PET-OMAD-S (machine-learned potential) gives tetragonal BaIrZn3 (I4mm, No. 107) (remark: doubtful: it relaxed to a cell whose proportions differ from the given one's by over 8%) a polycrystalline shear modulus in the Voigt-Reuss-Hill approximation of 23.56 GPa, a VRH-averaged elastic modulus E of 62.56 GPa, a stiffness matrix element C11 of 99.38 GPa, a stiffness matrix element C12 of 23.72 GPa, a stiffness matrix element C13 of 52.86 GPa and a stiffness matrix element C33 of 93.30 GPa. DFT-PBEsol predicts that monoclinic In3AlSbPAs2 (Cm, No. 8) has a polycrystalline shear modulus in the Voigt-Reuss-Hill approximation of 27.66 GPa, a VRH-averaged elastic modulus E of 71.37 GPa, a ν_VRH of 0.290, an empirical Vickers hardness estimate of 4.176 GPa, a speed of sound (longitudinal, polycrystalline) of 4.287 km s⁻¹ and a S-wave velocity of the polycrystalline material of 2.331 km s⁻¹. PET-OMAD-S (machine-learned potential) gives Li3WO3F3 (R3) a polycrystalline shear modulus in the Voigt-Reuss-Hill approximation of 33.36 GPa, a VRH-averaged elastic modulus E of 84.85 GPa, a stiffness matrix element C11 of 118.4 GPa, a stiffness matrix element C12 of 35.90 GPa, a stiffness matrix element C13 of 32.82 GPa and a stiffness matrix element C33 of 117.5 GPa. PET-OMAD-S (machine-learned potential) gives monoclinic Mg2CdZnSeS3 (Cm, No. 8) a polycrystalline shear modulus in the Voigt-Reuss-Hill approximation of 18.85 GPa, a VRH-averaged elastic modulus E of 51.04 GPa, an ω_max(Γ) of the simulation cell of 342.1 cm-1, an energy relative to the composition-weighted average of Mg2CdZnSe4 and Mg2CdZnS4 in their I-42m forms of 3.693 meV atom⁻¹, a ν_VRH of 0.354 and a speed of sound (longitudinal, polycrystalline) of 4.796 km s⁻¹. GFN1-xTB (tight binding) predicts that tetragonal ordered Ga0.8In0.2As (I-4m2, No. 119) has a polycrystalline shear modulus in the Voigt-Reuss-Hill approximation of 25.53 GPa, a VRH-averaged elastic modulus E of 66.96 GPa, a stiffness matrix element C11 of 99.31 GPa, a stiffness matrix element C12 of 31.05 GPa, a stiffness matrix element C13 of 46.76 GPa and a stiffness matrix element C33 of 84.69 GPa. EAM (force field) gives tetragonal Fe2CoPt2Ni (P4mm, No. 99) a polycrystalline shear modulus in the Voigt-Reuss-Hill approximation of 51.91 GPa, a VRH-averaged elastic modulus E of 142.6 GPa, a stiffness matrix element C11 of 281.8 GPa, a stiffness matrix element C12 of 132.1 GPa, a stiffness matrix element C13 of 176.5 GPa and a stiffness matrix element C33 of 185.6 GPa. PET-MAD-S 1.6 (machine-learned potential) gives tetragonal Y3Au2Ga (P4/mmm, No. 123) a polycrystalline shear modulus in the Voigt-Reuss-Hill approximation of 29.20 GPa, a VRH-averaged elastic modulus E of 77.33 GPa, a stiffness matrix element C11 of 103.2 GPa, a stiffness matrix element C12 of 55.90 GPa, a stiffness matrix element C13 of 56.29 GPa and a stiffness matrix element C33 of 117.3 GPa. PET-OMat-S (machine-learned potential) predicts that trigonal AgHg2Cu3 (P-3m1, No. 164) has a polycrystalline shear modulus in the Voigt-Reuss-Hill approximation of 19.20 GPa, a VRH-averaged elastic modulus E of 54.06 GPa, a stiffness matrix element C11 of 142.1 GPa, a stiffness matrix element C12 of 83.29 GPa, a stiffness matrix element C13 of 67.68 GPa and a stiffness matrix element C33 of 156.4 GPa.